Simulation summary

| Compound | Space group | Theory | ΔEf [eV/atom] |
|---|---|---|---|
| ordered NiGe₀.₂₅Si₀.₇₅ | P2₁, #4 | DFT-PBEsol | -0.5 |